compound; space group; functional; result; observed
orthorhombic Mn₂CuH₅; Imm2, #44; r²SCAN; "calculated density 5.47 g/cm3; E_hull (compound itself excluded from the hull) 97 meV per atom; cohesive energy 2.70 eV atom⁻¹; N(EF) 0.17 per eV per atom"; -
rhombohedral MnS₂; R3̄m, #166; r2SCAN+rVV10; "calculated density 3.54 g/cm3; cohesive energy 4.00 eV atom⁻¹"; MnS2 (hauerite, Pa-3): density = 3.46 g/cm³ (specific gravity)
Li2EuGeS4; I-42m; r²SCAN; "calculated density 3.70 g/cm3; E_hull (compound itself excluded from the hull) -23 meV per atom; cohesive energy 4.04 eV atom⁻¹"; density = 3.694 g/cm³ (tetragonal, 173 K, calculated from X-ray cell)
rhombohedral CsLiCd₃S₄; R3m, #160; r²SCAN; "calculated density 4.34 g/cm3; E_hull (compound itself excluded from the hull) 42 meV per atom"; -
MgNiSb; Pnma; PBE; "calculated density 6.07 g/cm3; E_hull (compound itself excluded from the hull) 94 meV per atom; cohesive energy 3.29 eV atom⁻¹; N(EF) 0.49 per eV per atom"; -
cubic Lu₅Ir₆Ge₆; Im3̄m, #229; r²SCAN; "calculated density 13.45 g/cm3; E_hull (compound itself excluded from the hull) 113 meV per atom; cohesive energy 6.02 eV atom⁻¹; N(EF) 0.35 per eV per atom"; -
tetragonal KLaFeO₄; P4/nmm, #129; r2SCAN+U; calculated density 5.09 g/cm3; -
orthorhombic Ca₂Si; Pnma, #62; r²SCAN; "calculated density 2.18 g/cm3; cohesive energy 3.49 eV atom⁻¹"; density = 2.12 g/cm³ (X-ray)
EuNb2VN4; P-3m1; r²SCAN; "calculated density 8.22 g/cm3; E_hull (compound itself excluded from the hull) 119 meV per atom; cohesive energy 6.12 eV atom⁻¹; N(EF) 0.48 per eV per atom"; -
WMoO6; Pmn21; PBE; "calculated density 5.47 g/cm3; E_hull (compound itself excluded from the hull) 4 meV per atom; cohesive energy 6.23 eV atom⁻¹"; -
monoclinic Zn₂Au₂Cr₃O₁₂; C2, #5; PBE; "calculated density 3.56 g/cm3; E_hull (compound itself excluded from the hull) 31 meV per atom; cohesive energy 4.44 eV atom⁻¹"; -
orthorhombic ThMoB₄; Cmmm, #65; r²SCAN; "calculated density 9.02 g/cm3; E_hull (compound itself excluded from the hull) -18 meV per atom; cohesive energy 6.66 eV atom⁻¹; N(EF) 0.33 per eV per atom"; density = 9.05 g/cm³ (X-ray density, X-ray diffraction)
K2SeS2; Cmc21; r²SCAN; "calculated density 2.62 g/cm3; E_hull (compound itself excluded from the hull) -4 meV per atom; cohesive energy 2.99 eV atom⁻¹"; -
mixed-valence perovskite CsAuCl₃; -; r2SCAN+rVV10; "calculated density 4.98 g/cm3; E_hull (compound itself excluded from the hull) -29 meV per atom; cohesive energy 3.03 eV atom⁻¹"; -
monoclinic V₆O₁₃; C2/m, #12; r²SCAN; "calculated density 3.49 g/cm3; E_hull (compound itself excluded from the hull) 78 meV per atom; cohesive energy 5.93 eV atom⁻¹; N(EF) 0.35 per eV per atom"; density = 3.9 g/cm³ (monoclinic)
BaB2Se4; Cccm; PBE; "calculated density 4.44 g/cm3; cohesive energy 4.28 eV atom⁻¹"; -
orthorhombic Sc₈Pt₃B₆; Cmmm, #65; r²SCAN; "calculated density 6.92 g/cm3; E_hull (compound itself excluded from the hull) 100 meV per atom; cohesive energy 5.98 eV atom⁻¹; N(EF) 0.38 per eV per atom"; -
SrIn2As2; P63/mmc; r²SCAN; "calculated density 5.44 g/cm3; E_hull (compound itself excluded from the hull) -62 meV per atom; cohesive energy 3.27 eV atom⁻¹; N(EF) 0.00 per eV per atom"; -
trigonal CsLiRu₂O₆; P3̄1m, #162; r2SCAN+rVV10; "calculated density 4.58 g/cm3; E_hull (compound itself excluded from the hull) 10 meV per atom; cohesive energy 4.76 eV atom⁻¹"; -
orthorhombic CaPtGe; Pnma, #62; r²SCAN; "calculated density 8.69 g/cm3; E_hull (compound itself excluded from the hull) -19 meV per atom; cohesive energy 4.86 eV atom⁻¹; N(EF) 0.41 per eV per atom"; -
tetragonal CaCdF₄; P4/mmm, #123; r²SCAN; "calculated density 4.78 g/cm3; E_hull (compound itself excluded from the hull) 2 meV per atom"; -
monoclinic NaBa₂O(BO₃); C2/c, #15; r²SCAN; "calculated density 4.86 g/cm3; E_hull (compound itself excluded from the hull) 59 meV per atom; cohesive energy 5.52 eV atom⁻¹"; -
cubic SrMoO₄; F4̄3m, #216; r²SCAN; "calculated density 1.88 g/cm3; E_hull (compound itself excluded from the hull) 212 meV per atom; cohesive energy 5.69 eV atom⁻¹"; SrMoO4 (I41/a): density = 4.662 g/cm³ (298 K)
Ag3VO4; C2/c; r2SCAN+rVV10; "calculated density 6.46 g/cm3; E_hull (compound itself excluded from the hull) -38 meV per atom; cohesive energy 4.50 eV atom⁻¹"; -